With LAK on r²SCAN geometries, we obtain for an O atom (bonded to 2 In and 2 Zn; 3.68 Å from the defect) at an O vacancy holding one H (charge +1; as H on metal; the missing O was bonded to 1 In, 1 Ga and 1 Zn; nearest metals Ga at 1.5 Å, Zn at 2.4 Å, In at 3.3 Å, Zn at 3.4 Å and Zn at 3.4 Å) in low-density amorphous InGaZnO4 (5.24 g/cm³) (remark: such values missed their lab check; a learned potential made the glass) a quadrupole coupling C_Q of ¹⁷O of 2.40 MHz.